With r2SCAN, we obtain for oxygen-site silicon in bixbyite Sc2O3 a Q_Bader(Si), q = +6 of 3.31 e, a Q_Bader(Si), q = +4 of 1.88 e, a Q_Bader(Si), q = +3 of 1.84 e, a Q_Bader(Si), q = 0 of -0.58 e, a Q_Bader(Si), q = -1 of -0.92 e and a Q_Bader(Si), q = -2 of -1.55 e. Calculations on oxygen-site silicon in wurtzite ZnO in P6_3mc, No. 186 with r2SCAN yield a Q_Bader(Si), q = +6 of 3.30 e, a Q_Bader(Si), q = +4 of 3.28 e and a Q_Bader(Si), q = +2 of 3.29 e. With r2SCAN+rVV10, we obtain for interstitial silicon in rock-salt PbS a Q_Bader(Si), q = +4 of 2.66 e and a Q_Bader(Si), q = +2 of 1.93 e. Calculations on oxygen-site silicon in MgZnO2 in Pmc2_1, No. 26 (chemically ordered alloy, host site 2a with 2 Mg/2 Zn coordination, d_avg = 1.98 Å) with r2SCAN yield a Q_Bader(Si), q = +6 of 3.31 e, a Q_Bader(Si), q = +4 of 2.40 e, a Q_Bader(Si), q = +3 of 2.32 e and a Q_Bader(Si), q = +2 of 2.20 e.